Computed values

## amorphous SiO2 with 4.1 OH/nm², reaction O-[C3H9Si]* + TiBr4 → O-TiBr3* + [C3H9Si]Br at a full inhibitor layer of (dimethylamino)trimethylsilane (bound by SiMe3(NMe2) + H* → SiC3H9* + C2H7N; 2.8 per nm²), 1.45 nm² cell, gas at 10 Pa
transition-state theory on optB88-vdW//r²SCAN+rVV10 results
remark: not checked against measurements; one patch of a glass that a learned potential made; the slab has a lower form; with estimated vibrations
Arrhenius parameter E_a for the rate constant from the adsorbed state at 400 °C: 1.92 eV
common logarithm of the forward reaction rate coefficient (per second, from the adsorbed state) at 400 °C: -2.3
log10 of the reverse rate constant in s⁻¹ at 400 °C: 2.6
log10 of the reaction probability per impingement at T = 400 °C: -15.2

## bare TiN(100), reaction [C2H5S]* + Ru(tmm)(CO)3 → [C2H5S]Ru(tmm)(CO)2* + CO (Ru(tmm)(CO)3 = tricarbonyl(trimethylenemethane)ruthenium) at a full inhibitor layer of diethyl disulfide (bound by Et2S2 → 2 C2H5S*; 2.8 per nm²), 1.78 nm² cell, gas at 10 Pa
transition-state theory on optB88-vdW//r²SCAN+rVV10 results
remark: not checked against measurements; a higher saddle may lie on the way; from a constrained structure, not a true saddle; its electronic state is in doubt; with estimated vibrations
Arrhenius parameter E_a for the rate constant from the adsorbed state at 250 °C: 2.50 eV
common logarithm of the forward reaction rate coefficient (per second, from the adsorbed state) at 250 °C: -12.8

## amorphous HfO2 with 6.7 OH/nm², reaction Hf(NMe2)4 → HfC8H24N4(H)* (in which the surface's O-H bond parts, with what it took from the surface in brackets; Hf(NMe2)4 = tetrakis(dimethylamido)hafnium) at a full inhibitor layer of 1-hexyne (bound by BuCCH + OH* → C6H9* + H2O; 5.0 per nm²), less one molecule per cell,, 1.19 nm² cell, gas at 10 Pa
transition-state theory on rev-vdW-DF2//r²SCAN+rVV10 results
remark: not checked against measurements; from a constrained structure, not a true saddle; one patch of a glass that a learned potential made; the top may be a constrained point on the way into the layer; with estimated vibrations
Arrhenius parameter E_a for the rate constant from the adsorbed state at 250 °C: 0.60 eV
common logarithm of the forward reaction rate coefficient (per second, from the adsorbed state) at 250 °C: 1.7
log10 of the reverse rate constant in s⁻¹ at 250 °C: 9.3
log10(forward TOF / s⁻¹) at 250 °C, without the back reaction: -7.7

## W(110) (clean surface), reaction SiH(NMe2)3 → Si(NMe2)3* + H* (SiH(NMe2)3 = tris(dimethylamino)silane) at a full inhibitor layer of aniline (bound by aniline → C6H6N* + ½ H2; 2.7 per nm²), less one molecule per cell,, 1.48 nm² cell, gas at 10 Pa
transition-state theory on rev-vdW-DF2//r²SCAN+rVV10 results
remark: not checked against measurements; with estimated vibrations
Arrhenius parameter E_a for the rate constant from the adsorbed state at 250 °C: 0.51 eV
common logarithm of the forward reaction rate coefficient (per second, from the adsorbed state) at 250 °C: 5.4
log10 of the reverse rate constant in s⁻¹ at 250 °C: 8.8
log10 of the reaction probability per impingement at T = 250 °C: -5.0